## Rb3LuCl6 (R-3)
LDA results
calculated energy band gap: 4.9 eV

## trigonal IrAg2CuAl4 (#156), under uniaxial strain of -0.8% in the [11-20] direction
rev-vdW-DF2 results
near-Fermi-level density of states (DOS, window half-width ≈ 0.2 eV): 0.231 states/eV per atom

## rhombohedral SnGe3 (#160)
PET-MAD-S 1.6 (machine-learned potential) results
lowest q = 0 optical phonon frequency ν_opt (minus sign if imaginary): 39.34 cm⁻¹

## monoclinic CsRbK2Au2Sb2 (#6), (001) in-plane biaxial strain of -0.5%
r²SCAN results
strain energy: 0.073 meV atom⁻¹
mean in-plane stress σ∥ (positive = tensile): -0.063 GPa